First-principles data

Li2CuAgGa4S8 (space group Amm2, no. 38) by SevenNet-0 (machine-learned potential) -> Voigt–Reuss–Hill shear modulus 22.94 GPa, Young's modulus (Voigt–Reuss–Hill average) 59.84 GPa, highest Γ-point phonon frequency of the simulation cell 365.8 cm-1, enthalpy of mixing ΔH_mix from the I-42m end members LiCuGa2S4 and LiAgGa2S4 5.357 meV/atom